Calculations on the (1 0 0) facet of ordered Ba$_{0.5}$Sr$_{0.5}$Au$_{2}$ (Immm) (film 9.5 angstroms in thickness) with BEEF-vdW (remark: doubtful) yield a mean density of states in a window of roughly ±0.2 eV centred on E$_{F}$ of 0.343 states/eV per atom.